{"compound": "V_O with NH added, near the amorphous ZrO₂/amorphous Al₂O₃ interface", "system": "at a depth of 0.1 Å in amorphous Al₂O₃ from interface 1", "method": "TASK", "remark": "one site in one model; a metastable level in HSE06; the same calculation in HSE06 missed its lab check", "transition level above valence band of amorphous ZrO2 (+2/+1) [eV]": 1.66}